1. GaAl4N5 (space group Imm2), on the lattice of InAl4N5: GGA-PBEsol bulk modulus B 154 GPa
2. orthorhombic intermetallic Ta$_3$Au (space group Cmmm, #65), at 8 GPa: r²SCAN bulk modulus B 237 GPa
3. tetragonal InGaAs$_2$ (indium gallium arsenide) (space group P$\bar{4}$m2, #115), on the lattice of InGaSb2: GGA-PBEsol bulk modulus B 17 GPa
4. monoclinic Au$_2$SiTe$_3$ (space group Cm, #8): SevenNet-0 (machine-learned potential) bulk modulus B 36 GPa
5. orthorhombic Mg$_2$SnSiN$_4$ (space group Ama2, #40): PET-OMat-S (machine-learned potential) bulk modulus B 136 GPa
6. triclinic CH$_8$N$_4$O$_4$Te (space group P$\bar{1}$, #2): rVV10 bulk modulus B 18 GPa
7. Nb5Pd (space group P4/mmm): PET-OMAD-S (machine-learned potential) bulk modulus B 163 GPa
8. trigonal Cd$_4$Zn$_2$Se$_5$Te (space group P3m1, #156): PET-MAD-S 1.6 (machine-learned potential) bulk modulus B 48 GPa
9. monoclinic Ag$_2$CdPbS$_3$Te (space group Cm, #8): PET-OMat-S (machine-learned potential) bulk modulus B 43 GPa
10. tetragonal CsCuC$_2$ (cesium copper carbide) (space group P4/mmm, #123): GGA-PBEsol bulk modulus B 30 GPa
11. tetragonal intermetallic Mn$_6$CoNi$_3$ (space group P4mm, #99): SevenNet-l3i5 (machine-learned potential) bulk modulus B 165 GPa
12. tetragonal intermetallic Ta$_4$AlSn (space group I422, #97): r²SCAN bulk modulus B 185 GPa
13. hexagonal AuSi (gold silicide) (space group P6$_3$/mmc, #194): PET-OMat-S (machine-learned potential) bulk modulus B 103 GPa
14. rhombohedral CdGa$_4$P$_4$S (space group R3m, #160): PET-OMAD-S (machine-learned potential) bulk modulus B 74 GPa
15. monoclinic Y$_2$LaScS$_6$ (yttrium lanthanum scandium sulfide) (space group C2/m, #12): SevenNet-0 (machine-learned potential) bulk modulus B 63 GPa
16. tetragonal intermetallic Y$_6$Cu$_2$ZnAg$_3$ (space group I4mm, #107): GGA-PBEsol bulk modulus B 75 GPa
17. monoclinic Hg$_8$Te$_3$Se$_5$ (space group Cm, #8): r2SCAN+rVV10 bulk modulus B 21 GPa
18. TaMnPd6 (space group P4/mmm), at 10 GPa: GGA-PBEsol bulk modulus B 255 GPa
19. KIrS2 (space group P63/mmc): r²SCAN bulk modulus B 77 GPa
20. cubic intermetallic Sc$_3$Al (space group Pm$\bar{3}$m, #221), on the lattice of Sc3Sn: LDA bulk modulus B 59 GPa
21. rhombohedral CrBiSe$_2$ (chromium bismuth selenide) (space group R$\bar{3}$m, #166): GGA-PBEsol bulk modulus B 66 GPa
22. NbAuIn (space group P63/mmc): PET-MAD-S 1.6 (machine-learned potential) bulk modulus B 155 GPa
23. tetragonal intermetallic Zr$_3$NbFe$_2$ (space group P4/mmm, #123): HSE bulk modulus B 147 GPa
24. tetragonal intermetallic Rh$_2$AgCu$_3$ (space group P4/mmm, #123): GGA-PBEsol bulk modulus B 185 GPa
25. tetragonal LaCoAs (lanthanum cobalt arsenide) (space group I4$_1$md, #109), on the lattice of LaPtAs: MACE-MPA-0 (machine-learned potential) bulk modulus B 49 GPa
26. BeZn4S3Se2 (space group R3m): MACE-MPA-0 (machine-learned potential) bulk modulus B 66 GPa
27. Ti3Ru (space group Immm): PET-OMat-S (machine-learned potential) bulk modulus B 140 GPa
28. tetragonal intermetallic Sn$_3$Bi (space group I$\bar{4}$2d, #122): GGA-PBEsol bulk modulus B 55 GPa
29. tetragonal PtNiSi (platinum nickel silicide) (space group P4/nmm, #129): PET-OMat-S (machine-learned potential) bulk modulus B 209 GPa
30. monoclinic ZnInGaSe$_2$Te$_2$ (space group C2, #5): GGA-PBEsol bulk modulus B 35 GPa
31. monoclinic PbCdSn$_4$S$_6$ (lead cadmium tin sulfide) (space group P2/m, #10): MACE-MPA-0 (machine-learned potential) bulk modulus B 54 GPa
32. triclinic Cu$_3$Te$_6$BrCl$_2$ (space group P1, #1): PET-OMat-S (machine-learned potential) bulk modulus B 19 GPa